Simulation summary

| formula | system | functional | lowest zone-center optical phonon frequency (negative if imaginary) [cm^-1] |
|---|---|---|---|
| cassiterite (O$_2$Sn) | +1.6% uniaxial strain along [110] | rigid-ion Morse (force field) | 170.0 |